crystal; space group; system; functional; remark; result
La2NiPt0.75Mn0.25O6; P21/c; randomly mixed alloy; r2SCAN+U; -; atomic volume 12.3 A^3/atom
CaCdSn; P-62m; (10-10)-oriented surface, Ca termination above Sn; r2SCAN; -; work function 3.12 eV
CsHoCdTe3; Cmcm; Cs-on-Cd antisite defect (CsCd); r2SCAN+rVV10 with HSE06 band edges; 4f levels left out; "(+/0) thermodynamic transition level above the valence band edge 0.41 eV; (+/0) thermodynamic transition level below the conduction band edge 1.79 eV"
ScPSe3S; P-1; Sc vacancy (VSc), in the growth that favours it most; r2SCAN+rVV10 with HSE06 band edges; -; "defect formation energy of the +3 charge state for E_F at the valence band edge 1.07 eV; defect formation energy of the +2 charge state for E_F at the valence band edge 0.99 eV; defect formation energy of the +1 charge state for E_F at the valence band edge 1.13 eV; defect formation energy of the 0 charge state for E_F at the valence band edge 1.89 eV; defect formation energy of the -1 charge state for E_F at the valence band edge 2.72 eV; defect formation energy of the -2 charge state for E_F at the valence band edge 4.27 eV"
HgZn3Se4; Pmn21; Fe on Zn's site, site 2a at 0 0.83 0.49; r2SCAN+rVV10 with HSE06 band edges; further charges may be stable; "(+/0) thermodynamic transition level above the valence band edge 0.71 eV; (+/0) thermodynamic transition level below the conduction band edge 0.98 eV"
AgMgGaF6; P-31c; Si on Ga's site; DD-RSH-CAM; further charges may be stable; "(+/-) thermodynamic transition level above the valence band edge 7.74 eV; (+/-) thermodynamic transition level below the conduction band edge 0.89 eV"
Bi3Se4; R-3m; dilute Cu dopant; r2SCAN+rVV10; it replaces Se; "solution enthalpy at the solid solubility limit -0.80 eV; ΔV on adding the solute -21.1 Å³ per solute atom"
MnGeO2; P21; -; HSE06; -; computed single-layer band gap 2.94 eV